{"compound": "Ga3AlP4", "space_group": "P-43m", "system": "Sr on Ga's site, an ordered alloy", "method": "r2SCAN with HSE06 band edges", "remark": "this method missed its lab check on levels", "zero phonon line (electron capture at charge 0) [eV]": 1.61, "relaxation energy (electron capture at charge 0) [eV]": 0.26, "mean phonon energy (electron capture at charge 0) [meV]": 20, "classical barrier to nonradiative capture (electron capture at charge 0) [eV]": 1.73, "emission width at 300 K (electron capture at charge 0) [eV]": 0.28}
{"compound": "rhombohedral BaTiO3", "space_group": "R3m", "system": "Ir on Ba's site", "method": "r2SCAN with HSE06 band edges", "zero phonon line (electron capture at charge +3) [eV]": 2.64, "relaxation energy (electron capture at charge +3) [eV]": 1.41, "mean phonon energy (electron capture at charge +3) [meV]": 44, "lower bound on the Huang Rhys factor (electron capture at charge +3)": 31.9, "classical barrier to nonradiative capture (electron capture at charge +3) [eV]": 0.27, "emission width at 300 K (electron capture at charge +3) [eV]": 0.71}
{"compound": "triclinic Ge4SeS3", "space_group": "#2", "system": "point defect Hf_Ge, ordered compound, not a random alloy, Wyckoff site 2i, 3 × S at d_avg = 2.44 Å", "method": "DFT-HSE06", "remark": "a less sure level", "zero phonon line (hole capture at charge +1) [eV]": 0.88, "relaxation energy (hole capture at charge +1) [eV]": 0.21, "mean phonon energy (hole capture at charge +1) [meV]": 29, "lower bound on the Huang Rhys factor (hole capture at charge +1)": 7.3, "classical barrier to nonradiative capture (hole capture at charge +1) [eV]": 0.52, "emission peak if radiative (hole capture at charge +1) [eV]": 0.66}
{"compound": "sphalerite (zinc(II) sulfide)", "system": "point defect Re_Zn", "method": "r2SCAN with HSE06 band edges", "zero phonon line (hole capture at charge 0) [eV]": 2.32, "relaxation energy (hole capture at charge 0) [eV]": 0.36, "mean phonon energy (hole capture at charge 0) [meV]": 31, "lower bound on the Huang Rhys factor (hole capture at charge 0)": 11.8, "classical barrier to nonradiative capture (hole capture at charge 0) [eV]": 2.65, "emission width at 300 K (hole capture at charge 0) [eV]": 0.34}
{"compound": "Si2CN4", "space_group": "Aea2", "system": "Ti on C's site", "method": "r2SCAN with HSE06 band edges", "remark": "this method missed its lab check on levels", "zero phonon line (electron capture at charge +1) [eV]": 4.12, "relaxation energy (electron capture at charge +1) [eV]": 1.05, "mean phonon energy (electron capture at charge +1) [meV]": 67, "classical barrier to nonradiative capture (electron capture at charge +1) [eV]": 2.25, "emission width at 300 K (electron capture at charge +1) [eV]": 0.67}
{"compound": "ferroelectric LiTaO3", "space_group": "R3c", "system": "Ce on Li's site", "method": "DD-RSH-CAM", "remark": "not checked against measurements", "zero phonon line (hole capture at charge +2) [eV]": 3.74, "relaxation energy (hole capture at charge +2) [eV]": 1.17, "mean phonon energy (hole capture at charge +2) [meV]": 71, "lower bound on the Huang Rhys factor (hole capture at charge +2)": 16.4, "classical barrier to nonradiative capture (hole capture at charge +2) [eV]": 1.43, "emission peak if radiative (hole capture at charge +2) [eV]": 2.58}
{"compound": "InAlP2", "space_group": "P-4m2", "system": "C on In's site", "method": "DFT-HSE06", "remark": "a charge may not be stable; this method missed its lab check on levels", "zero phonon line (hole capture at charge 0) [eV]": 1.40, "relaxation energy (hole capture at charge 0) [eV]": 0.95, "mean phonon energy (hole capture at charge 0) [meV]": 16, "lower bound on the Huang Rhys factor (hole capture at charge 0)": 60.8, "classical barrier to nonradiative capture (hole capture at charge 0) [eV]": 0.05}
{"compound": "CdI2-type hafnium disulphide", "system": "point defect Bi_Hf", "method": "DFT-HSE06", "remark": "may be too shallow; a less sure level; this method missed its lab check on levels", "zero phonon line (electron capture at charge 0) [eV]": 1.56, "relaxation energy (electron capture at charge 0) [eV]": 0.30, "mean phonon energy (electron capture at charge 0) [meV]": 32, "lower bound on the Huang Rhys factor (electron capture at charge 0)": 9.3, "classical barrier to nonradiative capture (electron capture at charge 0) [eV]": 1.33, "emission peak if radiative (electron capture at charge 0) [eV]": 1.26}
{"compound": "alpha-aluminum trifluoride", "system": "point defect Nb_Al", "method": "DFT-HSE06", "zero phonon line (hole capture at charge 0) [eV]": 5.95, "relaxation energy (hole capture at charge 0) [eV]": 1.42, "mean phonon energy (hole capture at charge 0) [meV]": 83, "lower bound on the Huang Rhys factor (hole capture at charge 0)": 17.1, "classical barrier to nonradiative capture (hole capture at charge 0) [eV]": 3.59, "emission peak if radiative (hole capture at charge 0) [eV]": 4.53}
{"compound": "Zn2SnO4", "space_group": "P4122", "system": "W on Sn's site", "method": "DD-RSH-CAM", "zero phonon line (hole capture at charge +1) [eV]": 3.58, "relaxation energy (hole capture at charge +1) [eV]": 1.14, "mean phonon energy (hole capture at charge +1) [meV]": 76, "lower bound on the Huang Rhys factor (hole capture at charge +1)": 15.1, "classical barrier to nonradiative capture (hole capture at charge +1) [eV]": 1.30, "emission peak if radiative (hole capture at charge +1) [eV]": 2.43}
{"compound": "hafnium zirconate", "space_group": "#4", "system": "point defect Au_Hf, ordered alloy", "method": "DD-RSH-CAM", "zero phonon line (electron capture at charge -1) [eV]": 3.37, "relaxation energy (electron capture at charge -1) [eV]": 1.44, "mean phonon energy (electron capture at charge -1) [meV]": 74, "lower bound on the Huang Rhys factor (electron capture at charge -1)": 19.4, "classical barrier to nonradiative capture (electron capture at charge -1) [eV]": 0.65, "emission peak if radiative (electron capture at charge -1) [eV]": 1.94}
{"compound": "macedonite (lead titanium oxide)", "system": "point defect Ni_Ti", "method": "DD-RSH-CAM", "remark": "a lower state may be missing; this method missed its lab check on levels", "zero phonon line (hole capture at charge -3) [eV]": 3.00, "relaxation energy (hole capture at charge -3) [eV]": 0.85, "mean phonon energy (hole capture at charge -3) [meV]": 80, "lower bound on the Huang Rhys factor (hole capture at charge -3)": 10.6, "classical barrier to nonradiative capture (hole capture at charge -3) [eV]": 1.38, "emission peak if radiative (hole capture at charge -3) [eV]": 2.16}
{"compound": "ferroelectric LiNbO3", "space_group": "R3c", "system": "Fe on Li's site", "method": "r2SCAN with HSE06 band edges", "remark": "this method missed its lab check on levels", "zero phonon line (hole capture at charge +1) [eV]": 3.32, "relaxation energy (hole capture at charge +1) [eV]": 0.80, "mean phonon energy (hole capture at charge +1) [meV]": 73, "lower bound on the Huang Rhys factor (hole capture at charge +1)": 10.9, "classical barrier to nonradiative capture (hole capture at charge +1) [eV]": 2.00, "emission width at 300 K (hole capture at charge +1) [eV]": 0.60}
{"compound": "rhombohedral YOF", "space_group": "R-3m", "system": "As on O's site", "method": "r2SCAN with HSE06 band edges", "remark": "a charge may not be stable; this method missed its lab check on levels", "zero phonon line (hole capture at charge -1) [eV]": 3.38, "relaxation energy (hole capture at charge -1) [eV]": 0.99, "mean phonon energy (hole capture at charge -1) [meV]": 49, "lower bound on the Huang Rhys factor (hole capture at charge -1)": 20.1, "classical barrier to nonradiative capture (hole capture at charge -1) [eV]": 1.44, "emission width at 300 K (hole capture at charge -1) [eV]": 0.60}
{"compound": "rutile germanium oxide", "system": "point defect Se_O", "method": "DD-RSH-CAM", "zero phonon line (hole capture at charge 0) [eV]": 2.72, "relaxation energy (hole capture at charge 0) [eV]": 0.97, "mean phonon energy (hole capture at charge 0) [meV]": 69, "lower bound on the Huang Rhys factor (hole capture at charge 0)": 14.2, "classical barrier to nonradiative capture (hole capture at charge 0) [eV]": 0.79, "emission peak if radiative (hole capture at charge 0) [eV]": 1.75}
{"compound": "cubic Zn4SeS3", "space_group": "#215", "system": "point defect Bi_Zn, ordered alloy", "method": "DD-RSH-CAM", "zero phonon line (hole capture at charge 0) [eV]": 2.62, "relaxation energy (hole capture at charge 0) [eV]": 0.67, "mean phonon energy (hole capture at charge 0) [meV]": 21, "lower bound on the Huang Rhys factor (hole capture at charge 0)": 31.7, "classical barrier to nonradiative capture (hole capture at charge 0) [eV]": 1.44, "emission peak if radiative (hole capture at charge 0) [eV]": 1.96}